{"formula": "Ti-Cr-Fe compound Ti₄CrFe₃", "sg": "P4/mmm", "xc": "r²SCAN", "net magnetization [μB per atom]": 0.00}
{"formula": "Li-Y-In compound Li₂YIn", "sg": "Fm-3m", "xc": "r²SCAN", "ΔH_f [eV atom⁻¹]": -0.39}
{"formula": "CrSb2F", "sg": "I4/mmm", "xc": "r²SCAN", "N(E_F) [per eV per atom]": 0.22}
{"formula": "GaPO₃S", "sg": "P1", "xc": "r²SCAN", "shear elastic modulus [GPa]": 21.7, "modulus of elasticity [GPa]": 52.1, "ν": 0.20, "D_calc [g/cm3]": 2.98, "hydrostatic bulk modulus [GPa]": 27.1, "universal anisotropic index": 1.5}
{"formula": "InZrTe", "sg": "P4/nmm", "xc": "r²SCAN", "N(E_F) [per eV per atom]": 0.50}
{"formula": "Cr-Pd-Al compound CrPd₉Al₂", "sg": "P4/mmm", "xc": "r²SCAN", "Cr-site V_zz [×10²¹ V/m²]": 1.04, "chromium electric field gradient (EFG) asymmetry parameter": 0.00, "magnitude of the Cr quadrupole coupling constant [MHz]": 3.78, "highest Cr NQR frequency [MHz]": 1.89, "Al-site V_zz [×10²¹ V/m²]": -0.07, "aluminum electric field gradient (EFG) asymmetry parameter": 0.00}
{"formula": "Sr₂MgWO₆ (strontium magnesium tungsten oxide)", "sg": "C2/m", "xc": "r²SCAN", "magnitude of the Mg quadrupole coupling constant [MHz]": 0.507, "highest Mg NQR frequency [MHz]": 0.143, "W-site V_zz [×10²¹ V/m²]": 1.74, "tungsten electric field gradient (EFG) asymmetry parameter": 0.38}
{"formula": "CaAgSi₂ (calcium silver silicide)", "sg": "Cmcm", "xc": "r²SCAN", "optical reflectivity R at 450 nm [%]": 42, "optical reflectivity R at 550 nm [%]": 41, "optical reflectivity R at 633 nm [%]": 41, "optical reflectivity R at 650 nm [%]": 40}
{"formula": "Ca-Ni-Al compound CaNi₂Al₈", "sg": "Pbam", "xc": "r²SCAN", "atomic volume [Å³/atom]": 16.1}
{"formula": "CsMnP₄O₁₂", "sg": "P2₁", "xc": "HSE06", "calculated band gap [eV]": 3.58}
{"formula": "TlIn₂NpI₆ (thallium indium neptunium iodide)", "sg": "R3", "xc": "r2SCAN+rVV10", "NN Np–I separation [angstrom]": 3.10, "NN Tl–I separation [angstrom]": 3.41, "NN In–I separation [angstrom]": 3.42}
{"formula": "C₁₄H₁₄N₄O₄Zn", "sg": "Cc", "xc": "r2SCAN+rVV10", "rate of change of the band gap with pressure [meV/GPa]": -91.0, "calculated volumetric deformation potential of the energy gap [eV]": 1.14, "calculated direct-gap volume deformation potential a_V [eV]": 1.14, "hydrostatic bulk modulus [GPa]": 12.6}
{"formula": "HfNiP₂ (hafnium nickel phosphide)", "sg": "P4/nmm", "xc": "r²SCAN", "occupation n_5d per Hf atom": 3.3, "Hf 5d-band center vs. E_F (occupied states) [eV]": -3.86, "occupation n_3d per Ni atom": 8.9, "Ni 3d-band center vs. E_F (occupied states) [eV]": -2.33, "occupation n_3p per P atom": 3.6, "P 3p-band center vs. E_F (occupied states) [eV]": -4.88}
{"formula": "Zn3Ga2Cr12Se24", "sg": "I-4m2", "xc": "r²SCAN", "effective valence band density of states (300 K) [cm⁻³]": 3.1e+20, "ΔE to next VB (same spin) [eV]": 0.00, "energy separation between the spin-up and spin-down valence-band maxima [eV]": 0.16}
{"formula": "Li-Pd-Al compound LiPdAl₂", "sg": "Fm-3m", "xc": "r²SCAN", "unscreened Drude plasma frequency ħω_p [eV]": 7.27, "lowest volume plasmon energy E_p [eV]": 2.00, "transparency window width above the plasmon energy [eV]": 0.00, "negative of the ratio of the real to the imaginary part of the permittivity at 633 nm": 0.34, "fraction of incident sunlight absorbed by an opaque specimen [%]": 34, "daylight transmission at 10 nm thickness [%]": 61}
{"formula": "K₂YAcSe₄ (potassium yttrium actinium selenide)", "sg": "P2/m", "xc": "r2SCAN+rVV10", "m* of holes at 4° from the a-axis [m_e]": 0.58, "hole eff. mass (b direction) [m_e]": 0.91, "hole effective mass m_h* at 4° from the (001) normal [m_e]": 2.9}
{"formula": "LiCuV₄O₁₂ (lithium copper vanadium oxide)", "sg": "C2", "xc": "r²SCAN", "NN V–O separation [angstrom]": 1.62, "NN Cu–O separation [angstrom]": 1.95, "NN Li–O separation [angstrom]": 2.01}
{"formula": "PbScInCl6", "sg": "P312", "xc": "r2SCAN shifted to the HSE06 gap + SOC", "photon energy at which the direct absorption coefficient reaches 1 μm⁻¹ [eV]": 3.82, "calculated E_onset − E_g [eV]": 0.11, "photon energy at which the direct absorption coefficient reaches 10 μm⁻¹ [eV]": 3.93, "direct optical absorption coefficient α at λ = 589 nm [per μm]": 0.00, "photovoltaic efficiency limit of a 0.5 μm film from direct optical transitions [%]": 0.2}
{"formula": "Gd₂Cu₂O₂SeS", "sg": "P4mm", "xc": "r²SCAN", "effective mass of electrons in the (001) plane [m_e]": 0.35, "m_e* along c [m_e]": 0.61}
{"formula": "RbNa₃Ca₄Cl₁₂ (rubidium sodium calcium chloride)", "sg": "Im-3", "xc": "r2SCAN+rVV10", "calculated smallest valence-to-conduction band separation at the same k-point [eV]": 6.07}
{"formula": "SrIr2Ga2", "sg": "Fddd", "xc": "r²SCAN", "shear elastic modulus [GPa]": 38.5, "modulus of elasticity [GPa]": 102, "ν": 0.33, "D_calc [g/cm3]": 9.94, "hydrostatic bulk modulus [GPa]": 94.8, "universal anisotropic index": 0.42}
{"formula": "AgNb2O6", "sg": "P21/c", "xc": "r²SCAN", "average partial charge on silver by Bader partitioning [e]": 1.09, "average partial charge on niobium by Bader partitioning [e]": 2.88, "average partial charge on oxygen by Bader partitioning [e]": -1.14}
{"formula": "KMg₂FeAlSi₃O₁₂", "sg": "P1", "xc": "r2SCAN+U", "energy above the hull (EAH) [meV/atom]": 33, "D_calc [g/cm3]": 3.05}
{"formula": "RbCeHgSe3", "sg": "Cmcm", "xc": "r2SCAN+rVV10", "calculated band gap [eV]": 0.46}
{"formula": "Rb₂US₂Cl₄", "sg": "C2/m", "xc": "r2SCAN+rVV10", "occupation n_4p per Rb atom": 6.0, "occupied Rb 4p band centre relative to the VBM [eV]": -9.46, "occupation n_6d per U atom": 2.9, "occupation n_5f per U atom": 2.7, "occupied U 5f band centre relative to the VBM [eV]": -0.97, "occupation n_3p per S atom": 4.3}
{"formula": "La₄MgTi₃O₁₂ (lanthanum magnesium titanium oxide)", "sg": "P-1", "xc": "HSE06", "calculated smallest valence-to-conduction band separation at the same k-point [eV]": 1.60}
{"formula": "RbBi(SeO4)2", "sg": "P-3", "xc": "HSE06", "calculated band gap [eV]": 4.83}
{"formula": "CsLiPbCl₄ (cesium lithium lead chloride)", "sg": "P2₁/m", "xc": "HSE06", "calculated smallest valence-to-conduction band separation at the same k-point [eV]": 5.06, "calculated SOC-corrected band gap [eV]": 4.34, "calculated direct gap E_g,dir with spin-orbit coupling included [eV]": 4.44}
{"formula": "Fr₂MnCl₄ (francium manganese chloride)", "sg": "I4/mmm", "xc": "r2SCAN+U+rVV10", "ΔE to next VB (same spin) [eV]": 0.26}
{"formula": "Fe-Rh-Ir compound Fe₄RhIr", "sg": "C2/m", "xc": "r²SCAN", "second-order elastic constant C11 [GPa]": 310, "second-order elastic constant C12 [GPa]": 167, "second-order elastic constant C13 [GPa]": 147, "second-order elastic constant C22 [GPa]": 307, "second-order elastic constant C23 [GPa]": 163, "second-order elastic constant C33 [GPa]": 324}
{"formula": "NbNiIn", "sg": "F-43m", "xc": "r²SCAN", "Pugh's ratio B/G": 2.02, "longitudinal sound velocity v_L [km/s]": 5.45, "sound velocity v_T (shear mode) [km/s]": 2.98, "average sound velocity [km/s]": 3.32, "θ_D [K]": 380, "minimum lattice contribution to the thermal conductivity [W/mK]": 0.94}
{"formula": "Ni₇AlSi₂ (nickel aluminum silicide)", "sg": "I4/mmm", "xc": "r²SCAN", "real part of the dielectric function at 633 nm": -9.7, "absorptive part ε_2 of the complex permittivity for 633 nm light": 18}